First-principles data

- KSCN (Pbcm), (102) surface: r2SCAN meta-GGA surface energy σ 0.17 J/m2
- (0001)-oriented rhombohedral Si4BC4P surface (R3m): r2SCAN meta-GGA (remark: may be polar) surface energy σ 3.17 J/m2
- (211)-oriented tetragonal HgIn2SnSe2S4 surface (I41/amd): r2SCAN+rVV10 surface energy σ 0.42 J/m2
- (010)-oriented monoclinic La2Sc3O7 surface (C2/m): r2SCAN meta-GGA surface energy σ 1.25 J/m2
- (140)-oriented orthorhombic Y2Mn2B7C surface (Pmc21): r2SCAN meta-GGA surface energy σ 2.05 J/m2
- (021)-oriented orthorhombic ScNi3 surface (Cmcm): r2SCAN meta-GGA surface energy σ 2.10 J/m2
- (0001)-oriented hexagonal Ti3Re2AlB4 surface (P63/mmc): r2SCAN meta-GGA surface energy σ 2.47 J/m2
- As2O5 (Pnma), (100) surface: r2SCAN+rVV10 surface energy σ 1.11 J/m2
- ScZr4Co2Ni3Sn5 (C2), (31-1) surface: r2SCAN meta-GGA surface energy σ 1.70 J/m2
- (110)-oriented tetragonal NbNi8 surface (I4/mmm): r2SCAN meta-GGA surface energy σ 2.42 J/m2
- (100)-oriented orthorhombic Li4Sr4Sb3As surface (Pmn21): r2SCAN+rVV10 surface energy σ 0.77 J/m2
- Zr2Mo2C3 (C2/m), (201) surface: r2SCAN meta-GGA surface energy σ 2.30 J/m2
- (100)-oriented cubic BaSr3O4 surface (Pm-3m): r2SCAN meta-GGA surface energy σ 0.49 J/m2
- (011)-oriented monoclinic CuSc5O8 surface (C2): r2SCAN meta-GGA surface energy σ 1.18 J/m2
- (110)-oriented orthorhombic RbSiF5 surface (P212121): r2SCAN+rVV10 (remark: perhaps lowered by a distortion) surface energy σ 0.24 J/m2
- (010)-oriented orthorhombic Na2O surface (Pnma): r2SCAN meta-GGA surface energy σ 0.61 J/m2